Computed values

1. Al2O3 (amorphous, bare surface), surface Al atom (bonded to 3 O, and to Cl of the adsorbate; 0.2 Å below the adsorbate-free surface's top heavy atom) beside reacted ZrCl4 (split into Cl3Zr (on Al and O) and Cl (on Al)), θ = 0.90 nm⁻²: r²SCAN on r²SCAN+rVV10 geometries (remark: one small patch, and a learned potential made the glass; other products may be lower) ground-state q_Bader(Al) 2.46 e, net Bader charge of the core-ionized aluminum atom, core-hole charge included 2.86 e
2. bare (111)-oriented aluminum surface, surface Al atom (bonded to 3 Al, and to 3 F of the adsorbate; 1.2 Å above the adsorbate-free surface's top heavy atom) beside the adsorbed product of the step WF5* → WF4* + F* (earlier: WF6 dissociates at its bond to F), θ = 0.91 nm⁻²: r²SCAN on r²SCAN+rVV10 geometries (remark: not fully relaxed in its magnetic state; may be in another magnetic state; the product may have lower forms) ground-state q_Bader(Al) 1.68 e, net Bader charge of the core-ionized aluminum atom, core-hole charge included 1.19 e
3. wurtzite aluminium nitride (No. 186), Al-site Be next to a N vacancy (BeAl–VN), charge 0, atom: Al with 3 N at 1.89 to 1.90 Å, 1.9 Å from the defect: r²SCAN (remark: the vacancy's electrons may be shared out unevenly) Al Bader charge q (ground state) 1.81 e, Bader charge difference Δq of Al (defective minus pristine crystal) -0.59 e